The etch step (*O)3SiF + H2O(g) → (*O)2SiF(OH) + *OH (H2O breaking the Si-O back bond; biaxially strained by +4%) on α-cristobalite SiO2(101) surface with 4.9 single silanols/nm² (cell area 1.76 nm²) was studied in HSE06-D3(BJ)//r²SCAN+rVV10 with a CCSD(T) cluster correction (remark: r2SCAN+rVV10 missed its lab check on barriers; a higher saddle may lie on the way; the reference surface relaxed to a lower form), where its ΔE‡ relative to the adsorbed reactants equals 1.81 eV, its energy of the transition state with respect to the infinitely separated reactants equals 1.13 eV and its reverse activation barrier equals 0.95 eV. Within RPBE//r²SCAN+rVV10, the etch step (*Ge)GeH2F + H(g) → *Ge• + GeH3F(g) (H• breaking the last Ge-Ge back bond) on Ge(111), with one H on each top Ge atom (1.25 nm² cell) (remark: r2SCAN+rVV10 missed its lab check on barriers; semilocal DFT tends to lower or remove radicals' barriers) is found to have an intrinsic barrier from the adsorbed state of 0.13 eV, an E_TS − E_separated reactants of 0.17 eV, an activation energy of the reverse reaction, measured from the adsorbed products of 1.45 eV and an effective activation energy E_a,eff (largest uphill climb from any state to a later one, desorption included) of 0.17 eV. Within HSE06-D3(BJ)//r²SCAN+rVV10 with a CCSD(T) cluster correction, the reaction N-H* + Si2H6 → N-SiH2(SiH3)* + H2 (first ligand exchange) on β-Si3N4(0001) slab with 6.0 NH2 and 6.0 NH surface sites per nm² (cell area 1.50 nm²) (remark: r2SCAN+rVV10 missed its lab check on barriers) is found to have a barrier height ΔE‡ referenced to the adsorbed reactant state of 1.63 eV, a barrier height measured from the separated reactants of 1.21 eV, a reverse barrier height measured from the adsorbed product state of 2.03 eV and a maximum rise in energy from any state to a later one on the full reaction and desorption profile of 1.63 eV. Within HSE06-D3(BJ)//r²SCAN+rVV10 with a ωB97M-V cluster correction, the etch step (*Ge)(*Si)(*SiH)GeH + HF(g) → (*Si)(*SiH)GeHF + *GeH (HF breaking the Ge-Ge back bond) on Si0.5Ge0.5(100)-2×1 with one H saturating the dangling bond of each dimer atom (initial Ge coordination: H 1.54, Si 2.40, Si 2.46, Ge 2.44 Å, 2.44 Å bond broken, cell area 1.22 nm²) (remark: r2SCAN+rVV10 missed its lab check on barriers; one random arrangement of the alloy) is found to have a ΔE‡ relative to the adsorbed reactants of 1.94 eV, an energy of the transition state with respect to the infinitely separated reactants of 1.75 eV and a reverse activation barrier of 1.27 eV. Within RPBE//r²SCAN+rVV10, the etch step (*Si)2SiBr2 + HBr(g) → (*Si)SiBr3 + *SiH (HBr breaking the Si-Si back bond; once the site has reacted with 1 HBr) on Si(111), with one H on each top Si atom (1.15 nm² cell) (remark: r2SCAN+rVV10 missed its lab check on barriers; other bonds change too) is found to have a ΔE‡ relative to the adsorbed reactants of 2.15 eV, an energy of the transition state with respect to the infinitely separated reactants of 2.19 eV, a reverse activation barrier of 0.62 eV and a largest energy rise from any state to a later one on the reaction profile (overall barrier) of 2.19 eV. Within RPBE//r²SCAN+rVV10, the ligand transfer F* + BCl3 → Cl* + BFCl2, which hands Cl to a top Al atom (originally bonded to 3 O and 3 F; already with 2 Cl in place of as many F) on fluorinated α-Al2O3(0001), with 15.3 F per nm² (1.37 nm² cell) (remark: r2SCAN+rVV10 missed its lab check on barriers; a lower path may exist; a surface atom is also pulled from its site) is found to have an intrinsic barrier from the adsorbed state of 1.40 eV, an E_TS − E_separated reactants of 1.60 eV and an activation energy of the reverse reaction, measured from the adsorbed products of 1.57 eV.